First-principles data

Mo (110), bare, reaction MoF6 → MoF5* + F* at a full inhibitor layer of aniline (bound by aniline → C6H6N* + ½ H2; 2.6 per nm²), cell footprint 1.54 nm² | r2SCAN+rVV10 (remark: not checked against measurements; the adsorbed precursor is ionized, so this holds only at about one per cell; the inhibitors move aside, over an unknown barrier) | ETS − EIS, with the adsorbed state as initial state (IS): 0.99 eV
Si(110), with one H on each top Si atom, reaction Si-H* + RuCp2 → Si-Ru(C5H5)* + CpH (RuCp2 = bis(cyclopentadienyl)ruthenium), 1.25 nm² cell | HSE06-D3(BJ)//r2SCAN+rVV10 (remark: r2SCAN+rVV10 missed its lab check on barriers) | ETS − EIS, with the adsorbed state as initial state (IS): 2.52 eV | apparent activation energy relative to the separated reactants: 1.99 eV
clean a-Al2O3 surface, reaction Mo(PhEt)2 → Mo(PhEt)* + PhEt (Mo(PhEt)2 = bis(ethylbenzene)molybdenum), cell footprint 1.11 nm² | optB88-vdW//r2SCAN+rVV10 (remark: r2SCAN+rVV10 missed its lab check on barriers; a lower path may exist; crowded by its periodic images; from a constrained structure, not a true saddle; includes a rearrangement of the surface; one patch of a glass that a learned potential made) | ETS − EIS, with the adsorbed state as initial state (IS): 1.26 eV
W (110), bare, reaction C3H4F3S* → C3H4F3* + S* at a full inhibitor layer of CF3C2H4SH (bound by CF3C2H4SH → C3H4SF3* + ½ H2; 6.1 per nm²), cell footprint 1.48 nm² | RPBE//r2SCAN+rVV10 (remark: r2SCAN+rVV10 missed its lab check on layers' densities and losses; the top and products are at different molecules of the layer) | reaction barrier: 0.66 eV
non-crystalline Si3N4 with areal densities of 4.3 F and 4.3 NH per square nanometre, reaction N-H* + Ru(PhEt)(Et-chd) → N-Ru(Et-chd)(PhEt·H)* (Ru(PhEt)(Et-chd) = (1-ethyl-1,4-cyclohexadiene)(ethylbenzene)ruthenium), cell footprint 1.16 nm² | ωB97M-V//r2SCAN+rVV10 (remark: r2SCAN+rVV10 missed its lab check on barriers; a higher saddle may lie on the way; a lower path may exist; crowded by its periodic images; its edge-sharing tetrahedra may be unusually reactive; one patch of a glass that a learned potential made; the slab has a lower form) | ETS − EIS, with the adsorbed state as initial state (IS): 2.81 eV
TiN(111) ending in a complete oxygen layer at the would-be nitrogen sites, with every third O atom bonded to H, reaction Ru(PhEt)(Et-chd) → C16H21Ru* + H* (by C-H scission; Ru(PhEt)(Et-chd) = (1-ethyl-1,4-cyclohexadiene)(ethylbenzene)ruthenium), cell footprint 0.93 nm² | RPBE//r2SCAN+rVV10 (remark: r2SCAN+rVV10 missed its lab check on barriers; crowded by its periodic images) | ETS − EIS, with the adsorbed state as initial state (IS): 3.17 eV | apparent activation energy relative to the separated reactants: 3.67 eV
Ru (0001), bare, reaction C2F3O2* + H2O → CF3COOH + OH* at a full inhibitor layer of CF3COOH (bound by CF3COOH → C2O2F3* + ½ H2; 6.3 per nm²), cell footprint 1.57 nm² | RPBE//r2SCAN+rVV10 (remark: r2SCAN+rVV10 missed its lab check on layers' densities and losses) | ETS − EIS, with the adsorbed state as initial state (IS): 1.14 eV | apparent activation energy relative to the separated reactants: 1.13 eV | ΔE, separated reactants → adsorbed products: 0.97 eV | overall reaction energy, separated reactants to separated products: -2.31 eV | ΔE_des (gaseous product): -3.28 eV
Pt (111), bare, reaction Ru(EtCp)(NC4H4) → Ru(NC4H4)* + EtCp* (Ru(EtCp)(NC4H4) = (ethylcyclopentadienyl)(pyrrolyl)ruthenium), cell footprint 1.07 nm² | rev-vdW-DF2//r2SCAN+rVV10 (remark: r2SCAN+rVV10 missed its lab check on barriers; a lower, reacted state exists; crowded by its periodic images; its electronic state is in doubt) | ETS − EIS, with the adsorbed state as initial state (IS): 0.99 eV
Si0.5Ge0.5(100)-(2×1) slab with one H adsorbed on each atom of the surface dimers, reaction Si-H* + MoF6 → Si-F* + MoHF5, cell footprint 1.22 nm² | rev-vdW-DF2//r2SCAN+rVV10 (remark: r2SCAN+rVV10 missed its lab check on barriers; an electron probably moves on adsorption; one random arrangement of the alloy; the path was followed in a higher electronic state) | ETS − EIS, with the adsorbed state as initial state (IS): 0.91 eV
Cu (100), bare, reaction [C4H9S]* + Ru(EtCp)2 → EtCp* + [C4H9S]Ru(EtCp) (Ru(EtCp)2 = bis(ethylcyclopentadienyl)ruthenium) at a full inhibitor layer of butanethiol (bound by BuSH → C4H9S* + ½ H2; 5.9 per nm²), cell footprint 1.01 nm² | optB88-vdW//r2SCAN+rVV10 (remark: not checked against measurements; a surface atom is drawn up, over an unknown barrier; an inhibitor lifts off the surface, over an unknown barrier; crowded by its periodic images; from a constrained structure, not a true saddle) | ETS − EIS, with the adsorbed state as initial state (IS): 4.55 eV
amorphous HfO2 with 6.7 OH per nm², reaction C2H5S* + H2O → EtSH + OH* at a full inhibitor layer of ethanethiol (bound by EtSH + OH* → C2H5S* + H2O; 3.3 per nm²), 1.19 nm² cell | optB88-vdW//r2SCAN+rVV10 (remark: r2SCAN+rVV10 missed its lab check on layers' densities and losses; one patch of a glass that a learned potential made; the reference surface relaxed to a lower form; the saddle may be that of another motion) | ETS − EIS, with the adsorbed state as initial state (IS): 0.66 eV | apparent activation energy relative to the separated reactants: 0.03 eV
Ge(100)-(2×1), with one H on each dimer atom, reaction B2H6 → B2H5* + H* (with further changes of bonds), 1.28 nm² cell | r2SCAN+rVV10 (remark: this method missed its lab check on barriers; a lower path may exist) | ETS − EIS, with the adsorbed state as initial state (IS): 2.96 eV | apparent activation energy relative to the separated reactants: 2.76 eV